When TlCu$_{2}$TeCl$_{8}$ (space group P-1, No. 2) is calculated with r²SCAN+rVV10, the nearest neighbours (Cu–Cl) is 2.21 Å, the nearest neighbours (Te–Cl) is 2.52 Å and the nearest neighbours (Tl–Cu) is 3.20 Å. When β-tin tetraborate is calculated with DFT-r2SCAN, the nearest neighbours (B–O) is 1.41 Å and the nearest neighbours (Sn–O) is 2.29 Å. We ran DFT-r2SCAN on SmScHgTl (space group F-43m, No. 216) and found that its nearest neighbours (Sc–Hg) is 3.19 Å and its nearest neighbours (Sm–Tl) is 3.19 Å. We ran DFT-r2SCAN on Al$_{7}$BN$_{8}$ (space group Cm, No. 8) and found that its nearest neighbours (B–N) is 1.63 Å and its nearest neighbours (Al–N) is 1.84 Å.